- elementary step CFO* + * → CF* + O* on Ir(100): rev-vdW-DF2 r(O···C) of the scissile bond in the transition structure 1.98 angstrom, magnitude of the imaginary vibrational wavenumber at the saddle point, slab kept rigid 458 cm^-1, q_Bader(ads) at the TS -0.84 e, E_ZPE(TS) − E_ZPE(IS) -0.06 eV
- elementary step CF3CO* + * → CCF3* + O* on Rh(100): rev-vdW-DF2 r(O···C) of the scissile bond in the transition structure 2.08 angstrom, magnitude of the imaginary vibrational wavenumber at the saddle point, slab kept rigid 334 cm^-1, q_Bader(ads) at the TS -0.93 e, E_ZPE(TS) − E_ZPE(IS) -0.05 eV